We ran PBEsol on Cs3TaO2S2 (Imm2) (at 1.5 GPa) (remark: without LO-TO splitting) and found that its highest Γ-point phonon frequency is 845 1/cm. We ran PBEsol on Sr2In2O2Te3 (C2/m) (on the lattice of Sr2Bi2O2Te3) (remark: without LO-TO splitting) and found that its highest Γ-point phonon frequency is 474 1/cm. We ran SevenNet-0+D3(BJ) (machine-learned potential) on ScSb2Se2S2Br (C2/m) (+1% uniaxial strain along [010]) (remark: without LO-TO splitting) and found that its highest Γ-point phonon frequency is 279 1/cm. We ran PBEsol on LaRu2GeSi (I4mm) (remark: without LO-TO splitting) and found that its highest Γ-point phonon frequency is 391 1/cm. We ran r²SCAN on Hg4SnS4Te (R3m) (remark: without LO-TO splitting) and found that its highest Γ-point phonon frequency is 215 1/cm. When SnGe2Si5 (P3m1) is calculated with GFN1-xTB (tight binding) (remark: without LO-TO splitting), the highest Γ-point phonon frequency is 423 1/cm. When YC2 (P6/mmm) (on the lattice of YB2) is calculated with MACE-MPA-0 (machine-learned potential) (remark: without LO-TO splitting), the highest Γ-point phonon frequency is 161 1/cm. We ran PBEsol on CsK4CuO2Se (P4/mmm) (+0.75% uniaxial strain along [001]) (remark: without LO-TO splitting) and found that its highest Γ-point phonon frequency is 624 1/cm. When AlBNAs (Pmm2) is calculated with r²SCAN (remark: without LO-TO splitting), the highest Γ-point phonon frequency is 821 1/cm. When HgCd3SeTe3 (P3m1) is calculated with PBEsol (remark: without LO-TO splitting), the highest Γ-point phonon frequency is 179 1/cm. When Sr2La4Pd3Pt3 (I4/mmm) is calculated with PET-MAD-S 1.6 (machine-learned potential) (remark: without LO-TO splitting), the highest Γ-point phonon frequency is 137 1/cm. We ran r²SCAN on SrYAl4 (F-43m) (remark: without LO-TO splitting) and found that its highest Γ-point phonon frequency is 346 1/cm.